compound  system  method  remark  switching barrier [meV per 4-atom cell]
SnS-type phase of monolayer SnS  at +4% strain along the armchair axis with the other axis held, uniform polarization reversal at fixed lattice  DFT-LDA  not checked against measurements  22.52
an SnS-type monolayer of GeSe  at +4% biaxial strain, uniform polarization reversal at fixed lattice  GGA-PBEsol  not checked against measurements  50.99
an SnS-type monolayer of SnSe  at +4% strain along the armchair axis with the other axis held, uniform polarization reversal at fixed lattice  r2SCAN meta-GGA  not checked against measurements  196.51